DFT results

[DFT-HSE06] N on O's site in amorphous In2O3, at an O site originally bonded to In at 2.09 Å, In at 2.14 Å, In at 2.21 Å, In at 2.27 Å, Fermi level at the conduction band minimum, against ½N2 and ½O2 (remark: a learned potential made the glass; not checked against measurements, and a related check on crystals missed; a single hole may be bound too weakly; one site in one model): E^f (q = 0) = 5.18 eV
[DD-PBE0] amorphous InGaZnO4 (quenching rate = 3 K/ps) with one O atom replaced by N, at an O site originally bonded to Ga at 1.85 Å, Zn at 1.97 Å, Zn at 2.14 Å, In at 2.21 Å, Fermi level at the conduction band minimum, against ½N2 and ½O2 (remark: a learned potential made the glass; not checked against measurements, and a related check on crystals missed; one site in one model; includes a lasting rearrangement of the glass): E^f (q = +1) = 6.29 eV
[rev-vdW-DF2] Ta(CH3CH(CH2)CH3)Br4 adsorbate on the Al-terminated Al3Ta(110) slab (remark: this method missed its lab check): ΔE_form (ref. Ta(s), HBr(g), CH4(g), H2(g)) = -2.50 eV
[HISS] F_O in amorphous Ga-Zn oxide (Ga:Zn = 1:2), at an O site originally bonded to Zn at 1.95 Å, Zn at 1.97 Å, Zn at 2.00 Å, Zn at 2.02 Å, Fermi level at the conduction band minimum, against ½F2 and ½O2 (remark: a learned potential made the glass; not checked against measurements; one site in one model; includes a lasting rearrangement of the glass): E^f (q = -1) = 0.71 eV
[rev-vdW-DF2] SiH3SiH2 adsorbed on Si-terminated ZrSi2(021) (axes c < a < b) (remark: this method missed its lab check): formation energy relative to SiH4(g) and H2(g) = -1.28 eV
[HSE06 (relaxed in HSE06)] interstitial O in amorphous In-Ga oxide (In:Ga = 1:1), at a site where it rests at charge 0 as a peroxide ion, with O bonded to In at 2.19 Å, In at 2.24 Å, Ga at 2.33 Å, and O bonded to Ga at 1.87 Å, In at 2.36 Å, Fermi level at the conduction band minimum, against ½O2 (remark: a learned potential made the glass; not checked against measurements, and a related check on crystals missed; one site in one model): E^f (q = 0) = 1.18 eV, E^f (q = -1) = 0.48 eV, E^f (q = -2) = -0.48 eV
[r2SCAN+rVV10//rev-vdW-DF2] ring-closed C(CH(CH3)2)CHCHC(CH2)CHCH adsorbed on ruthenium (0001) (remark: the same calculation in rev-vdW-DF2 missed its lab check): formation energy relative to CH4(g) and H2(g) = 6.70 eV
[optB88-vdW//rev-vdW-DF2] MoO2(acac) adsorbed on Mo(111), acac: acetylacetonate (remark: the same calculation in rev-vdW-DF2 missed its lab check): ΔE_form (ref. Mo(s), CH4(g), H2O(g), H2(g)) = -0.55 eV
[r2SCAN+rVV10//rev-vdW-DF2] Ti(N(CH3)2)Cl2 adsorbed on N/Ti-terminated TiN(100) (remark: the same calculation in rev-vdW-DF2 missed its lab check): E_form (ref. Ti(s), CH4(g), NH3(g), HCl(g), H2(g)) = -3.74 eV
[HISS] interstitial Cl in amorphous In-Zn-O with an In/Zn atomic ratio of 1/5, at a site where it rests at charge -1 as a chloride ion, with Cl bonded to Zn at 2.29 Å, In at 2.73 Å, Fermi level at the conduction band minimum, against ½Cl2 (remark: a learned potential made the glass; not checked against measurements; one site in one model; includes a lasting rearrangement of the glass): E^f (q = -1) = -1.93 eV
[RPBE on r2SCAN geometries] N1 Nb1 (space group #187), neutral N-site vacancy (remark: not checked against measurements): formation energy with the chemical potential set by N2 = 3.73 eV
[optB88-vdW//rev-vdW-DF2] CH3NC(CH3)NCH on Ir(111) (remark: the same calculation in rev-vdW-DF2 missed its lab check): formation energy w.r.t. CH4(g) + NH3(g) + H2(g) = 3.46 eV
[DFT-r2SCAN] interstitial H near the interface of Al2O3 on GaN(0001), 3.7 Å into the amorphous Al2O3 from interface 1, the Ga face, (0001), of GaN against Al2O3, bonded to 1 O at charge +1, bonded to 1 Al at charge -1, Fermi level at the VBM of GaN, against H2 molecules (remark: one site in one model; not checked against measurements): defect formation energy E_f for q = 0 = 2.29 eV, defect formation energy E_f for q = -1 = 2.83 eV
[RPBE//rev-vdW-DF2] adsorbed H atom on NH-precovered Rh(111), NH precoverage 4.0 × 10¹⁴ cm⁻², 1.01 nm² cell (remark: the same calculation in rev-vdW-DF2 missed its lab check on clean surfaces): reaction energy of formation from gaseous H2 = -0.31 eV, change in adsorption energy relative to the clean surface (positive = weaker binding) = 0.06 eV
[optB88-vdW//rev-vdW-DF2] RuCl(CO) adsorbed on CsCl-type RuSi(110) with Ru/Si termination (remark: the same calculation in rev-vdW-DF2 missed its lab check): E_form (ref. Ru(s), CH4(g), H2O(g), HCl(g), H2(g)) = 0.82 eV
[DFT-HSE06] interstitial H near the interface of SiO2 on GaN(1-100), 5.7 Å into the GaN from interface 1, bonded to 1 Ga + 1 N at charge +1, bonded to 3 Ga at charge -1, Fermi level at the VBM of GaN, against H2 molecules (remark: one site in one model; the H stays a proton, with its electrons on the stack's own atoms; not checked against measurements): defect formation energy E_f for q = 0 = 2.70 eV
[DFT-HSE06] F_O in amorphous In-Ga-Zn-O (In:Ga:Zn = 1:1:2), at an O site originally bonded to Ga at 1.92 Å, Zn at 1.94 Å, Zn at 2.03 Å, In at 2.20 Å, Fermi level at the conduction band minimum, against ½F2 and ½O2 (remark: a learned potential made the glass; not checked against measurements; one site in one model; the ion has left its site, so it's more like an interstitial near a neutral vacancy; includes a lasting rearrangement of the glass): E^f (q = -1) = 0.78 eV
[DFT-r2SCAN] Cl interstitial in amorphous In-Ga-Zn-O (In:Ga:Zn = 1:4:1), at a site where it rests at charge -1 as a chloride ion, with Cl bonded to Ga at 2.37 Å, Ga at 2.40 Å, In at 2.93 Å, Fermi level at the conduction band minimum, against ½Cl2 (remark: a learned potential made the glass; not checked against measurements; one site in one model; includes a lasting rearrangement of the glass): E^f (q = -1) = -0.26 eV
[r2SCAN+rVV10//rev-vdW-DF2] CH3NC adsorbed on Al/Rh-terminated RhAl(110) (remark: the same calculation in rev-vdW-DF2 missed its lab check): formation energy w.r.t. CH4(g) + NH3(g) + H2(g) = 2.75 eV
[rev-vdW-DF2] SiH2F adsorbed on Mo/Si-terminated tetragonal MoSi2(110) (remark: this method missed its lab check): formation energy w.r.t. HF(g) + SiH4(g) + H2(g) = -2.25 eV
[DFT-r2SCAN] F_O in amorphous In-Ga oxide (In:Ga = 1:2), at an O site originally bonded to Ga at 1.89 Å, Ga at 2.10 Å, In at 2.21 Å, In at 2.24 Å, Fermi level at the conduction band minimum, against ½F2 and ½O2 (remark: a learned potential made the glass; not checked against measurements; one site in one model; in a larger cell the conduction band may take its electrons; includes a lasting rearrangement of the glass): E^f (q = -1) = 0.70 eV
[HISS] Cl_O in amorphous Ga-Zn oxide (Ga:Zn = 1:1), at an O site originally bonded to Ga at 1.92 Å, Ga at 1.96 Å, Zn at 2.00 Å, Zn at 2.21 Å, Fermi level at the conduction band minimum, against ½Cl2 and ½O2 (remark: a learned potential made the glass; not checked against measurements; one site in one model; the ion has left its site, so it's more like an interstitial near a neutral vacancy; includes a lasting rearrangement of the glass): E^f (q = -1) = 2.16 eV
[RPBE//rev-vdW-DF2] TaCp2 adsorbed on Si-terminated TaSi2(10-12) (remark: the same calculation in rev-vdW-DF2 missed its lab check): formation energy relative to Ta(s), CH4(g) and H2(g) = 12.64 eV
[DFT-r2SCAN] interstitial N2 in an amorphous In–Ga–Zn oxide with atomic ratio In:Ga:Zn = 2:2:1, at a site beside a void where it rests at charge 0 as an N2 molecule, with N bonded to Zn at 2.25 Å, and N bonded to no metal, Fermi level at the conduction band minimum, against N2 gas (remark: a learned potential made the glass; not checked against measurements; without dispersion; one site in one model; includes a lasting rearrangement of the glass): E^f (q = 0) = 0.73 eV